DFT results

Formula	Case	Theory	Remark	Result
bare TiN(100)	reaction NiCp2 → Ni(C5H5)* + C5H5* (NiCp2 = bis(cyclopentadienyl)nickel), 1.16 nm² cell	rev-vdW-DF2//r2SCAN+rVV10	r2SCAN+rVV10 missed its lab check on barriers; from a constrained structure, not a true saddle; the adsorbed molecule has a nearly broken bond	surface reaction barrier starting from the adsorbed state 0.42 eV
OH-terminated amorphous HfO2 (6.7 OH nm⁻²)	reaction [C4H7O2]* + HfCl4 → Cl* + [C4H7O2]HfCl3* at a full inhibitor layer of butanoic acid (bound by nPrCOOH + OH* → C4H7O2* + H2O; 5.0 per nm²), 1.19 nm² cell	rev-vdW-DF2//r2SCAN+rVV10	not checked against measurements; a higher saddle may lie on the way; an unconfirmed saddle; one patch of a glass that a learned potential made	ETS relative to the separated reactants 0.37 eV; surface reaction barrier starting from the adsorbed state 0.78 eV